Y2O2Te (space group P-3m1) by MACE-MPA-0 (machine-learned potential) → lowest zone-center optical phonon frequency (negative if imaginary) 90.70 cm-1
Nb2Cr3Mo (space group R-3m) by r²SCAN → lowest zone-center optical phonon frequency (negative if imaginary) 159.7 cm-1
ScZrP2 (space group R-3m) by PBEsol → lowest zone-center optical phonon frequency (negative if imaginary) 181.1 cm-1, phonon-limited basal-plane resistivity at 300 K 17.75 μΩ-cm, phonon-induced electrical resistivity in the c direction at 300 K 18.78 μΩ-cm, electron-phonon mass enhancement parameter λ 0.367, mean free path of electrons at 300 K 7.291 nm
Mg2GeO4 (space group Imma), uniaxial [001] strain of +2%, laterally clamped by PBEsol → lowest zone-center optical phonon frequency (negative if imaginary) 149.0 cm-1